Calculated properties

- Sn on W's site in amorphous W36Si14N50, mean over sites: r2SCAN (remark: not checked against measurements; a learned potential made the glass; the glass settled further at some sites; sites were chosen for an easy hop of the host's atom) energy barrier for hopping into an adjacent W vacancy 1.08 eV